compound; symmetry; case; method; remark; result
WMoTe4; P-6m2; -; LDA (VWN); doubtful; directionally averaged hole effective mass (harmonic mean) 0.545 mₑ
Au3SbS3; R3c, no. 161; in the Ag3SbS3 lattice; GGA-PBEsol; -; calculated electronic band gap 0.8 eV